Within detailed balance with unit sticking on RPBE//rev-vdW-DF2, BCl3 on Mo(321) (remark: the same calculation in rev-vdW-DF2 missed its lab check on binding energies; some starts fell apart, so it may be short-lived) is found to have a log10 of the desorption rate constant in s⁻¹ at 200 °C of 3.1, a log10 of the desorption rate constant in s⁻¹ at 300 °C of 5.3 and a log10 of the desorption rate constant in s⁻¹ at 400 °C of 6.9.